DFT results

[r²SCAN] Na₈O₁₁Sn₄ [No. 1]: mean atomic volume = 13 Å³/atom
[r2SCAN, for its lowest face] SrSc4Ru4 [P4/nmm]: surface energy = 0.29 J/m^2, work function = 2.49 eV
[r2SCAN+rVV10] Y8Bi7Te9 [Cmm2]: mass per unit volume = 7.81 g/cm^3, formation energy ΔEcp relative to the most competing phases = 19 meV atom⁻¹, crystal binding energy relative to isolated atoms = 4.36 eV/atom, DOS at the Fermi level = 0.18 per eV per atom
[r²SCAN] Mg15NiO16 [P42/mmc], (001) surface, no spin (remark: perhaps lowered by a distortion): surface energy γ = 0.5 J/m^2
[r²SCAN] NOSc₂ [No. 166]: mass per unit volume = 4.46 g/cm^3, formation energy ΔEcp relative to the most competing phases = -8 meV atom⁻¹, crystal binding energy relative to isolated atoms = 6.69 eV/atom, DOS at the Fermi level = 0.27 per eV per atom
[r²SCAN] GaMgPd₂ [No. 194]: bulk modulus = 113 GPa
[r²SCAN] Li7Ru6O18 [C2/m]: E_f = -1.5 eV/atom
[r²SCAN] (0001) Ba₅I₂O₉Ru₂ surface [No. 194]: surface energy γ = 0.1 J/m^2
[RPBE] Sr3Ni4 [P-3m1], (0001) surface: RPBE adsorption energy of H = -0.52 eV, energy of adsorption of CO (GGA-RPBE) = -0.43 eV, RPBE adsorption energy difference ΔE_H − ΔE_CO = -0.09 eV
[r²SCAN] LiNaO [No. 62]: mass per unit volume = 2.61 g/cm^3, formation energy ΔEcp relative to the most competing phases = 39 meV atom⁻¹, crystal binding energy relative to isolated atoms = 3.46 eV/atom
[r²SCAN] CeO₄₈Sn₁₆TcZr₆ [No. 162]: shear modulus μ = 96 GPa, Young modulus = 248 GPa
[r²SCAN] Bi₂O₁₂S₃ [No. 15]: E_f = -1.5 eV/atom; vs measured: Bi2O12S3 (phase not stated): formation enthalpy = -2544.3 kJ/mol (298 K)
[r2SCAN+rVV10] F₅KORbSb [No. 8]: magnetization M = 0.0 μ_B/atom
[r²SCAN] (112̄0) As₃Hf₆Rh₇Te₄ surface [No. 146] (remark: may be polar): surface energy γ = 1.4 J/m^2
[r²SCAN] (0 0 1) As₄CsRu₄Sr surface [No. 123]: workfunction = 0.8 eV
[r2SCAN+rVV10] Bi₂C₂KNa₂O₁₃RbSi₂ [No. 2]: mass per unit volume = 4.58 g/cm^3, formation energy ΔEcp relative to the most competing phases = 46 meV atom⁻¹, crystal binding energy relative to isolated atoms = 5.16 eV/atom
[r²SCAN] Co₂LuSi₂ [No. 139]: mean atomic volume = 14 Å³/atom
[r2SCAN+rVV10] CrTa5Te4 [Cmmm]: magnetization M = 0.0 μ_B/atom
[r²SCAN] BHf₂N [No. 166]: E_f = -1.4 eV/atom
[r²SCAN] Bi₂S₄Zn [No. 227]: bulk modulus = 67 GPa
[r²SCAN] (0001) MgO₆PdTe surface [No. 149] (remark: may be polar): surface energy γ = 1.4 J/m^2
[r²SCAN] C₃PbTi₄ [No. 166]: mean atomic volume = 13 Å³/atom
[r2SCAN+rVV10] ThHfO4 [I41/a], (112) surface: surface energy γ = 1.3 J/m^2
[r²SCAN] Al₂₀Ga₃Nb₅Sc₂ [No. 65]: shear modulus μ = 94 GPa, Young modulus = 222 GPa
[r²SCAN] Al₁₂La₁₁O₃₅ [No. 38], neutral O vacancy (VO): net moment change per monovacancy (ΔM_vac) = 0.00 μB
[a learned potential, on slabs that it relaxed and DFT didn't] GeHgIn₂P₄ [No. 111]: mean surface energy γ of the equilibrium morphology (slabs relaxed by ML force field, not by DFT) = 0.83 J/m^2, Wulff area fraction of the main facet family from slabs relaxed with a machine-learning potential but not with DFT = 25 %, flatness of the equilibrium crystal shape from slabs relaxed with a machine-learning potential rather than DFT = 1, elongation of the Wulff polyhedron based on surface slabs relaxed by a machine-learned force field instead of DFT = 1.13, equilibrium morphology sphericity (slabs optimised by ML potential, not by DFT) = 0.96
[r2SCAN+rVV10] (1 0 3) CF₂O₄S surface [No. 113]: surface energy γ = 0.1 J/m^2
[r²SCAN] Ti3Au4C2 [P-3m1], (0001) surface, slab: large: E_ads(F) from r2SCAN = 0.73 eV
[r2SCAN+U] Mg3Ni4MnO8 [I4/mmm] (remark: the magnetic order is undecided): magnetization M = 0.3 μ_B/atom
[r²SCAN] Au₄Hf₃O₈ [No. 166]: mass per unit volume = 10.66 g/cm^3, formation energy ΔEcp relative to the most competing phases = 204 meV atom⁻¹, crystal binding energy relative to isolated atoms = 5.81 eV/atom
[r2SCAN+rVV10] KYNb2Cl12 [P4/mcc]: magnetization M = 0.0 μ_B/atom
[the study of adsorption in HSE06+D4 (starting from r2SCAN's structures)] (0001) Ni₂Sn₅ surface [No. 164]: energy of adsorption of hydrogen from D4-corrected HSE06 = -0.02 eV